We ran PBE on Sr2NF [R-3m] and found that its lattice constant a is 3.795 Å, its lattice constant c is 18.74 Å, its density is 4.440 g/cm³ and its mean distance to the nearest neighbour is 2.641 Å. When the barium iron vanadium oxide Ba2FeVO6 [Pmm2, no. 25] (-0.8% [100] uniaxial strain) is calculated with PBEsol, the lattice constant a is 3.847 Å, the lattice constant b is 8.082 Å, the lattice constant c is 3.995 Å, the density is 6.383 g/cm³, the mean distance to the nearest neighbour is 2.037 Å and the shortest distance from V to its first shell of neighbours is 1.712 Å. When cubic germanium monosulfide [Fm-3m, no. 225] is calculated with PBEsol, the lattice constant a is 5.336 Å, the density is 4.576 g/cm³, the mean distance to the nearest neighbour is 2.668 Å, the shortest distance from Ge to its first shell of neighbours is 2.668 Å and the longest distance from Ge to its first shell of neighbours is 2.668 Å. Experiment gives GeS (amorphous) a density of 3.31 g/cm³. We ran PBE on ST12 germanium and found that its lattice constant a is 6.013 Å, its lattice constant c is 7.153 Å, its density is 5.596 g/cm³ and its mean distance to the nearest neighbour is 2.518 Å. As measured, Ge (P43212) has a = 5.93, c = 6.98 Å (γ, tP12, metastable, decompressed from β-Ge) and a density of 5880 kg/m³ (γ, tP12, metastable, decompressed from high pressure). We ran PBE on the magnesium zinc oxide MgZn5O6 [R3, no. 146] (at 2 gigapascals) and found that its lattice constant a is 5.656 Å, its lattice constant c is 15.74 Å, its density is 5.108 g/cm³, its mean distance to the nearest neighbour is 1.983 Å, its shortest distance from Zn to its first shell of neighbours is 1.987 Å and its longest distance from Zn to its first shell of neighbours is 2.007 Å. When rhombohedral bismuth is calculated with PBEsol, the lattice constant a is 4.523 Å, the lattice constant c is 11.63 Å, the density is 10.11 g/cm³, the mean distance to the nearest neighbour is 3.079 Å, the shortest distance from Bi to its first shell of neighbours is 3.079 Å and the longest distance from Bi to its first shell of neighbours is 3.444 Å. When it is measured, a = 4.546, c = 11.86 Å (hex) and the density is 9747 kg/m³ (293 K). We ran PBE on the zinc niobium selenide ZnNb2Se6 [P42/mnm, no. 136] (at 6 gigapascals) and found that its lattice constant a is 6.050 Å, its lattice constant c is 10.92 Å, its density is 6.027 g/cm³, its mean distance to the nearest neighbour is 2.500 Å, its shortest distance from Zn to its first shell of neighbours is 2.449 Å and its longest distance from Zn to its first shell of neighbours is 2.571 Å. We ran PBEsol on minrecordite (CaZnC2O6) and found that its lattice constant a is 4.821 Å, its lattice constant c is 15.92 Å, its density is 3.505 g/cm³ and its mean distance to the nearest neighbour is 1.481 Å. In the lab, it shows a = 4.818, c = 16.029 Å (minrecordite) and a density of 3.45 g/cm³ (minrecordite, dolomite type, specific gravity). We ran PBE on WMo2AlN4 [Cm] (+0.75% biaxial strain in the (001) plane) and found that its lattice constant a is 12.42 Å, its lattice constant b is 3.109 Å, its lattice constant c is 5.826 Å, its density is 7.527 g/cm³, its mean distance to the nearest neighbour is 1.943 Å and its shortest distance from Mo to its first shell of neighbours is 1.997 Å. We ran PBEsol on HfSiC2 [P63mc, no. 186] and found that its lattice constant a is 3.346 Å, its lattice constant c is 10.71 Å, its density is 7.375 g/cm³, its mean distance to the nearest neighbour is 1.945 Å, its shortest distance from Hf to its first shell of neighbours is 2.075 Å and its longest distance from Hf to its first shell of neighbours is 2.225 Å. We ran PBE+D3(BJ) on titanium disulfide [P-3m1, no. 164] and found that its lattice constant a is 3.359 Å, its lattice constant c is 5.521 Å, its density is 3.446 g/cm³, its mean distance to the nearest neighbour is 2.409 Å, its shortest distance from S to its first shell of neighbours is 2.409 Å and its longest distance from S to its first shell of neighbours is 2.409 Å. Measurements on it find a = 3.405, c = 5.687 Å (CdI2 type) and a density of 3.27 g/cm³ (C6). When PbHg3SeTe3 [P4/mmm, no. 123] (at 1.5 gigapascals) is calculated with PBEsol, the lattice constant a is 6.035 Å, the lattice constant c is 5.906 Å, the density is 9.811 g/cm³, the mean distance to the nearest neighbour is 2.953 Å, the shortest distance from Se to its first shell of neighbours is 2.953 Å and the longest distance from Se to its first shell of neighbours is 3.017 Å. We ran PBEsol on GeSi7 [Amm2] (-0.5% biaxial strain in the (100) plane) and found that its lattice constant a is 3.882 Å, its lattice constant b is 7.697 Å, its lattice constant c is 10.87 Å, its density is 2.753 g/cm³, its mean distance to the nearest neighbour is 2.352 Å and its shortest distance from Si to its first shell of neighbours is 2.341 Å. When the lithium nickel aluminum fluoride LiNiAlF6 [P321, no. 150] is calculated with PBE+U, the lattice constant a is 8.446 Å and the lattice constant c is 4.563 Å. We ran PBEsol on the barium titanium tin oxide Ba2TiSnO6 [P4/mmm, no. 123] and found that its lattice constant a is 4.067 Å, its lattice constant c is 8.097 Å, its density is 6.659 g/cm³, its mean distance to the nearest neighbour is 2.166 Å, its shortest distance from Ti to its first shell of neighbours is 1.947 Å and its longest distance from Ti to its first shell of neighbours is 2.034 Å. We ran r2SCAN on TaNb2VO10 [Pm] and found that its lattice constant a is 5.389 Å, its lattice constant b is 3.479 Å, its lattice constant c is 12.15 Å, its density is 4.212 g/cm³, its mean distance to the nearest neighbour is 1.811 Å and its β of the conventional cell is 91.13 °.